First-principles data

hexagonal lanthanum oxide, O$_{\mathrm{i}}$–Zr$_{\mathrm{La}}$ center, charge 0, spin 1/2, about Cs symmetry, nucleus: La with 7 O at 2.33 to 2.91 Å, 5.29 Å from the atom with the most spin
functional: PBEsol on HSE06 geometries
remark: this charge is never the stable one; the isotropic part lacks core polarization
A$_{iso}$(¹³⁹La): -4.79 MHz
anisotropic ¹³⁹La hyperfine coupling constant b (A∥ = a + 2b): 0.32 MHz